Within r2SCAN+rVV10, a (100)-oriented RhNbSb surface (Pnma, No. 62) is found to have a surface energy per unit area of 1.41 J/m².
Within HSE06 defect energies in mass action, 4H-SiC, doped with 10^17.7 cm⁻³ Al, grown at 1500 °C with anion share 1 is found to have a log₁₀ of the valence-band hole concentration in cm⁻³ of 16.84, a log₁₀ solid solubility (cm⁻³) of 19.28 and a supersaturation (μ − μ_sat) of -1.06 eV.
Within r2SCAN+rVV10 with independent particles and HSE06's gap, at 589 nm, OsSi4P4 (P1, No. 1) (gap: HSE06, wavelength: 589, thickness: 500) is found to have a refractive index at 589 nm (for photon energies below the direct gap) of 3.87 and a birefringence at 589 nm (if below the direct band gap) of 0.129.
Within r2SCAN+rVV10, sodium cadmium orthophosphate (NaCdPO4) (Fdd2, No. 43) is found to have a ΔH_f of -2.24 eV atom⁻¹.
Ni2Th (I4/mmm, No. 139) was studied in GGA-PBE, where its total magnetic moment per atom equals 0.00 μB/atom.
Within r2SCAN+rVV10, Ru2KAs2 (I4/mmm, No. 139) is found to have a total magnetic moment per atom of 0.00 μB/atom.
Within r²SCAN, SnScBa (I4/mmm, No. 139) is found to have a ΔH_f of -0.68 eV atom⁻¹.
Within HSE, Cu3K3Se2S (Cmcm, No. 63) is found to have a calculated VBM–CBM gap of 1.53 eV.
The (011) surface of CaPb(OH)4 (P2/m) was studied in r2SCAN+rVV10, where its E_vac − E_VBM equals 4.63 eV.
Within r²SCAN, AgNaH2 (I-42d, No. 122) is found to have a ΔH_f of -0.08 eV atom⁻¹.
Within r²SCAN, Ga7Hg2Cu7Cl32 (P1, No. 1) is found to have an average volume per atom of 25.8 Å³/atom.
WSi2O7 (P2, No. 3) was studied in r2SCAN+rVV10, where its ΔH_f equals -2.71 eV atom⁻¹.
a (111)-oriented AlZr3 surface (Pm-3m, No. 221) was studied in GGA-PBE, where its work function equals 4.10 eV.
Within r²SCAN, PbPd5P (P4/mmm, No. 123) is found to have a ρ_calc of 11.33 g/cm³, an energy relative to competing phases of -3 meV per atom, a cohesion energy of 4.26 eV atom⁻¹ and a D(E_F) of 0.38 per eV per atom.
Pb2LuNbO6 (R3) was studied in r²SCAN, where its average volume per atom equals 14.4 Å³/atom.
IrRu3Zr2 (P6_3/mmc, No. 194) was studied in r²SCAN, where its ρ_calc equals 11.42 g/cm³, its energy relative to competing phases equals 56 meV per atom, its cohesion energy equals 6.75 eV atom⁻¹ and its D(E_F) equals 0.84 per eV per atom.